Simulation summary

Calculations on a surface Al atom (bonded to 5 O, and to O of the adsorbate; 1.9 Å below the adsorbate-free surface's top heavy atom) beside intact adsorbed acetic acid on amorphous Al<sub>2</sub>O<sub>3</sub> surface with OH at an areal density of 7.2 nm⁻² (surface concentration Γ = 0.90 nm⁻²) with HSE06 ΔSCF on r2SCAN+rVV10 geometries (remark: one small patch, and a learned potential made the glass; the surface is metastable, as it has a lower form) yield a ΔE<sub>B</sub>(Al 2p3/2) relative to the substrate line of 0.72 eV.